First-principles data

- C dangling bond with three Si back-bonds and added SH near the SiO2 interface on the polar faces of 4H-SiC, interface 2 (SiO2 on the carbon face, (000-1), of 4H-SiC), 1.0 Å into the 4H-SiC: DFT-HSE06 (remark: one site in one model; the site was built around H, so may be tight; a lower structure may be missing; its depth differs with its charge; not checked against measurements) passivation reaction energy (negative if exothermic) exchanging atoms with orthorhombic S8 and H2 molecules (Fermi level at mid-gap of 4H-SiC) 0.39 eV, ΔE_pass for H2S → 1/2 H2 passivation (exothermic < 0), EF at midgap of 4H-SiC 0.81 eV